DFT results

Compound	Space group	System	Method	Remark	Result
TiAl2	Cmmm	In substituting for Ti, 1 in 12	r²SCAN	-	lattice constant a 3.945 Å; lattice constant b 12.10 Å; lattice constant c 4.012 Å; mean distance from the doped site to its 12 nearest neighbours 2.881 Å; change in volume per atom 1.551 %
hexagonal AuLaGe	P-6m2, hexagonal	(11-20) face, film 6.6 angstroms in thickness	r2SCAN+SOC	-	work function 3.8 eV
monoclinic Al2Ni	C2/m, monoclinic	(100) face, film 12.8 angstroms in thickness	LDA	doubtful	density of states within about 0.2 eV of the Fermi level 0.537 states/eV per atom
rhombohedral Ga6Cu8Ni	R-3, rhombohedral	-	HSEsol	-	calculated band gap 0.0 eV
triclinic Ag3CsF6	P1, triclinic	neutral Ag self-interstitial (Ag_i), 30-atom supercell	N12	doubtful	net spin moment of the cell 0.002 μB; largest spin moment on one atom 0.001 μB
orthorhombic In2Te	Cmcm, orthorhombic	(010) face, film 12.9 angstroms in thickness	r2SCAN+SOC	-	surface energy 0.3 J/m2
hexagonal Fe6SiGe2	P-62m, hexagonal	(10-10) face, film 11.2 angstroms in thickness	HSE06	doubtful: it includes the strain energy of another functional's geometry	surface energy 1.2 J/m2
CaMnSb2	P4/nmm	neutral Mn-on-Sb antisite (4-fold site), 32-atom cell	TASK	not the ground state	spin polarisation near the Fermi level -9.27 %; largest spin moment on one atom 4.440 μB
orthorhombic Ga2PtCa	Cmcm, orthorhombic	(010) face, film 15.1 angstroms in thickness	r²SCAN	-	mean distance to the nearest neighbour 2.679 Å; distance between the film's outermost nuclei 13.75 Å; shortest distance between two atoms 2.577 Å
cubic HfGe	Fm-3m, cubic	(001) face, film 10.7 angstroms in thickness	PBEsol	-	surface energy 1.0 J/m2
MgSc2MoO6	R3	neutral Mg-on-Sc antisite (site 1 of 2), 40-atom cell, from the pure elements	TM	doubtful: it includes the strain energy of another functional's geometry	formation energy 2.4 eV
Cr7Fe	R-3m	Mn substituting for Fe, 1 in 4	PBEsol	doubtful: the cells may be in different spin or electronic states, so their differences needn't come from the stated change	density of states within about 0.4 eV of the Fermi level 0.944 states/eV per atom; spin polarisation near the Fermi level 12.83 %; net spin moment of the cell 4.968 μB; largest spin moment on one atom 1.653 μB